GePb7C7Sn in P3m1 was studied in MACE-MPA-0 (machine-learned potential), where its c44 equals 5.12 GPa and its ν (Hill average) equals 0.392.

alpha-quartz SiO2 was studied in GW (G₀W₀@PBE), where its calculated band gap equals 8.70 eV. As measured, it has a band gap of 9.0 eV (quartz, approximate).